First-principles data

When the reaction CuCl* → Cu* + Cl* on Al/Cu-terminated η2-CuAl(001) (axes b < c < a) is calculated with rev-vdW-DF2, the length of the breaking Cu-Cl bond in the transition state is 3.15 angstrom, the imaginary frequency of the transition state (magnitude, rigid slab) is 62 cm-1, the transition-state net Bader charge of the adsorbate is -1.42 e and the E_ZPE(TS) − E_ZPE(IS) is -0.01 eV.